Simulation summary

An O atom (bonded to 1 In, 1 Ga and 1 Zn; 3.31 Å from the defect) at an O vacancy (charge 0; the missing O was bonded to 1 In and 3 Zn; nearest metals Zn at 1.6 Å, In at 1.6 Å, Zn at 2.3 Å, Zn at 3.0 Å and Zn at 3.1 Å) in low-density a-InGaZnO$_4$ model with ρ = 4.75 g·cm⁻³ was studied in HSE06 on r2SCAN geometries (remark: such values missed their lab check; a learned potential made the glass; includes a lasting rearrangement of the glass), where its electric quadrupole coupling constant C_Q of the O-17 nucleus equals 4.56 MHz.
Within HSE06 on r2SCAN geometries, an O atom (bonded to 2 In and 2 Zn; 2.95 Å from the defect) at an O vacancy holding one H (charge +1; as H on metal; the missing O was bonded to 4 In; nearest metals In at 2.0 Å, In at 2.3 Å, In at 2.6 Å, In at 2.6 Å and In at 3.5 Å) in a-InGaZnO (In:Ga:Zn = 4:1:1) (remark: such values missed their lab check; a learned potential made the glass; the sign means little, as η is near 1) is found to have an electric quadrupole coupling constant C_Q of the O-17 nucleus of -3.53 MHz.